Computed values

According to transition-state theory on RPBE//r2SCAN+rVV10, the reaction Ge2H6(g) → GeH3* + GeH3* (dissociative adsorption; GeH3 goes to the Si rest atom and GeH3 to the Si adatom) at an adatom and the nearest rest atom (bare Si and bare Si) on clean Si(111)-2×2 adatom surface (1.54 nm² cell) (remark: r2SCAN+rVV10 missed its lab check on barriers) has a log10 r (r in s⁻¹ per free site), from the gas phase at 1 Torr and 400 °C of -4.1, a log10 r (r in s⁻¹ per free site), from the gas phase at 1 Torr and 600 °C of -2.7, a log10 r (r in s⁻¹ per free site), from the gas phase at 1 Torr and 800 °C of -1.7 and a log10 r (r in s⁻¹ per free site), from the gas phase at 1 Torr and 1000 °C of -1.1.